Computed values

low-density amorphous structure of InGaZnO4 at 5.53 grams per cubic centimetre, Zn atom (neighbours O at 1.80, 1.82 and 2.12 Å; nearest metal Zn at 2.80 Å; 2.61 Å from the defect) at an O vacancy (charge +1; the missing O was bonded to 2 Ga and 2 Zn; nearest metals Zn at 1.8 Å, Ga at 2.1 Å, Ga at 2.4 Å, Zn at 2.6 Å and Ga at 3.1 Å) | HSE06 on r2SCAN geometries (remark: not checked against measurements; a learned potential made the glass; the isotropic part lacks core polarization; this form is never the stable one in HSE06) | isotropic ⁶⁷Zn hyperfine coupling -6.0 MHz | principal ⁶⁷Zn hyperfine value (smallest in size) -5.5 MHz | principal ⁶⁷Zn hyperfine value (middle in size) -5.7 MHz | principal ⁶⁷Zn hyperfine value (largest in size) -6.8 MHz